The Li_{Zn}–Li_{Zn} pair in wurtzite ZnO (charge -1, spin 1/2, about C1 symmetry, nucleus: Zn with 4 O at 1.94 to 1.99 Å, 1.99 Å from the atom with the most spin) was studied in DD-PBE0 on HSE06 geometries, where its ⁶⁷Zn quadrupolar coupling constant CQ equals 11.5 MHz and its net spin within the atom's Voronoi cell equals 0.009 electrons.